[PET-OMat-S (machine-learned potential)] Ba2PtCu (space group R3m): elastic stiffness coefficient c11 = 50.64 GPa, elastic stiffness coefficient c12 = 23.08 GPa, elastic stiffness coefficient c13 = -0.10 GPa, elastic stiffness coefficient c33 = -0.44 GPa, elastic stiffness coefficient c44 = -0.19 GPa
[TPSS] ordered Fe2NiAl0.5Ga0.5 (space group P-4m2), 2/2 superlattice: formation energy from the elements = -0.26 eV per atom
[DFT-HSE06] ordered Ba0.5Sr0.5O2 (space group C2/m), 1/1 superlattice (remark: doubtful: two programs disagree under PBEsol): volume = 15.3 Å3/atom
[DFT-r2SCAN] ordered PbMgSnTe1.5Se1.5 (space group Pc), 2/2 superlattice (remark: doubtful: it includes the strain energy of another functional's geometry): formation energy from the elements = -0.66 eV per atom
[DFT-HSE06] ordered Sr1.5Ca0.5CuSb (space group P-4m2): a-axis length = 5.495 Å, c-axis lattice parameter = 7.773 Å, mass density = 4.765 g/cm3, avg. NN distance r_NN = 3.344 Å, average distance d_avg from Cu to the 14 nearest atoms = 3.589 Å
[DFT-r2SCAN] NiAs-type SnCu (space group P63/mmc): formation energy from the elements = 0.01 eV per atom
[DFT-HSE06] ordered Cd0.5Hg0.5Se0.5S0.5 (space group R3m), 1/1 superlattice: formation energy from the elements = -0.32 eV per atom
[DFT-PBEsol] CsAuSeS (space group P2/m), 4 + 4 superlattice: volume = 30.0 Å3/atom